{"compound": "amorphous Al2O3 surface at a coverage of 7.2 F atoms per nm²", "system": "surface Al atom (bonded to F and 3 O, and to N of the adsorbate; 1.6 Å below the adsorbate-free surface's top heavy atom) beside intact adsorbed SiH(NMe2)3, adsorbate coverage of 0.90 per nm²", "method": "r²SCAN ΔSCF on r²SCAN+rVV10 geometries", "remark": "its lab check passed, but had no case like this; one small patch, and a learned potential made the glass; the surface is metastable, as it has a lower form", "core-level Al 2p3/2 binding-energy shift (relative to the substrate's own line) [eV]": 0.38, "initial-state part of the Al 2p3/2 shift (relative to the substrate's own line) [eV]": 0.44, "final-state (screening) part of the Al 2p3/2 shift (relative to the substrate's own line) [eV]": -0.06}